{"compound": "amorphous Al2O3/amorphous SiO2 heterostructure", "system": "O atom (bonded to 1 Si at 1.61 Å and 1 Al at 1.72 Å with an angle of 122°; 4.0 Å from the defect's centre; 0.8 Å into the amorphous SiO2 from the interface) at interstitial H (charge -1; 0.3 Å into the amorphous SiO2 from the interface) in a stack", "method": "PBEsol ΔSCF on HSE06 geometries", "remark": "atoms' shifts narrowly missed their lab check; one small model of the interface; includes a wider rearrangement of the stack; atoms move off their sites; includes this model's interface dipole", "O 1s binding energy shift arising from final-state effects, relative to the average line inside the amorphous Al2O3 in the absence of the defect [eV]": 0.30}
{"compound": "SiO2 on the polar faces of 4H-SiC", "system": "O atom (bonded to 1 H at 0.98 Å and 2 Si at 1.76 Å; 4.2 Å from the defect's centre; 4.3 Å into the amorphous SiO2 from the interface at the Si face (0001) of 4H-SiC) at an O vacancy (charge +2; 3.8 Å into the amorphous SiO2 from the interface at the C face (000-1) of 4H-SiC) in a stack", "method": "PBEsol ΔSCF on HSE06 geometries", "remark": "atoms' shifts narrowly missed their lab check; one small model of the interface; atoms move off their sites", "O 1s binding energy shift arising from final-state effects, relative to the average line inside the amorphous SiO2 in the absence of the defect [eV]": 0.10}
{"compound": "hydroxylated (0001) surface of wurtzite ZnO with 5.6 bridging OH groups per nm²", "system": "O atom (bonded to H and C, and to Zn of the surface; donating an H bond to O) of intact adsorbed acetic acid, surface coverage 0.92 nm⁻²", "method": "r2SCAN ΔSCF on r2SCAN+rVV10 geometries", "remark": "the slab has an unscreened polarization field; at best metastable, as a reacted form is lower; a bond of the surface opens", "O 1s XPS shift due to final-state effects, measured from the substrate's own peak [eV]": 1.22}
{"compound": "alpha-quartz silicon(IV) oxide", "system": "V_{Si}–S_{O} center, charge +2, atom: O with 3 Si at 1.77 to 1.82 Å, 1.8 Å from the defect", "method": "r2SCAN ΔSCF", "remark": "such values missed their lab check", "final-state relaxation contribution to the O 1s BE shift from the perfect-lattice value [eV]": -0.38}
{"compound": "monoclinic HfO2(001) on amorphous SiO2", "system": "O atom (bonded to 3 Si at 1.82 to 1.83 Å; 5.0 Å from the defect's centre; 3.3 Å into the amorphous SiO2 from the interface) at an O vacancy (charge +2; 0.5 Å into the monoclinic HfO2 from the interface) in a stack", "method": "PBEsol ΔSCF on HSE06 geometries", "remark": "atoms' shifts narrowly missed their lab check; one small model of the interface; atoms move off their sites", "screening part of the defect-induced O 1s core-level shift (same atom, with vs. without the defect) [eV]": -0.59}
{"compound": "GaN(0001)–Al2O3 interface structure", "system": "O atom (bonded to 3 Al at 1.68 to 1.98 Å; 2.6 Å from the defect's centre; 2.9 Å into the amorphous Al2O3 from the interface at the Ga face (0001) of GaN) at an O vacancy (charge +2; 4.8 Å into the amorphous Al2O3 from the interface at the Ga face (0001) of GaN) in a stack", "method": "PBEsol ΔSCF on HSE06 geometries", "remark": "atoms' shifts narrowly missed their lab check; one small model of the interface; the glass has partly ordered; includes a wider rearrangement of the stack", "O 1s binding energy shift arising from final-state effects, relative to the average line inside the amorphous Al2O3 in the absence of the defect [eV]": -0.08}